Simulation summary

AlCu$_{2}$MgSi$_{3}$AsP$_{8}$ (space group P$\bar{4}$) | DD-r2SCANH with spin-orbit coupling | calculated band gap 1.13 eV
Al$_{3}$Zr$_{11}$Cs$_{2}$Sb$_{2}$ (space group I4/mmm) | r2SCAN | calculated band gap 0.00 eV
calcium hexafluorophosphate (space group P$\bar{4}$m2) | HSE06 | calculated band gap 10.34 eV
VScO$_{3}$ (space group Ibca) | HSE06 | calculated band gap 2.51 eV
Pt$_{2}$Hf (space group Fm$\bar{3}$m) | r2SCAN | calculated band gap 0.00 eV
pentavanadium octasulfide (space group C2/m) | HSE06 | calculated band gap 0.98 eV
PaNdO$_{4}$ (space group I4$_{1}$/amd) | HSE06 (remark: 4f levels left out) | calculated band gap 4.40 eV
Zn$_{3}$PbS$_{4}$ (space group I$\bar{4}$2m) | r2SCAN+rVV10 | calculated band gap 1.59 eV
magnesium orthotellurate (space group R$\bar{3}$) | HSE06 | calculated band gap 5.10 eV
Na2V(PO4)2 (space group P-3) | r2SCAN+U | calculated band gap 1.16 eV
Rb2Ge2S5 (space group C2/c) | r2SCAN+rVV10 | calculated band gap 2.88 eV
LiCuZn2Ga2Si6S6 (space group C2/m) | HSE06 | calculated band gap 1.25 eV
Mg7Zn4RuF24 (space group Pmmm) | HSE06 | calculated band gap 3.57 eV
NbLi$_{2}$PN$_{4}$ (space group Pc) | HSE06 | calculated band gap 3.51 eV
Zr$_{5}$AuBa$_{24}$O$_{36}$ (space group P$\bar{1}$) | r2SCAN0 | calculated band gap 3.27 eV
PoTe$_{2}$ (space group P$\bar{3}$m1) | HSE06 (remark: without spin-orbit coupling) | calculated band gap 0.74 eV
RbSbO$_{2}$ (space group C2/c) | G0W0 with spin-orbit coupling | calculated band gap 4.16 eV
RbHf2N3 (space group P-3m1) | r2SCAN | calculated band gap 1.94 eV
NbNaSiO$_{5}$ (space group P2$_{1}$/c) | HSE06 | calculated band gap 5.04 eV
Al$_{2}$La$_{4}$O$_{9}$ (space group P2$_{1}$/c) | HSE06 | calculated band gap 5.75 eV
Ti8C7 (space group P-3m1) | r2SCAN | calculated band gap 0.00 eV
ScPb$_{5}$KO$_{12}$ (space group Cm) | r2SCAN+rVV10 | calculated band gap 1.17 eV
AlAg$_{5}$S$_{4}$ (space group I$\bar{4}$) | HSE06 | calculated band gap 1.46 eV
VSc$_{2}$N$_{3}$ (space group I4/mmm) | r2SCAN | calculated band gap 0.00 eV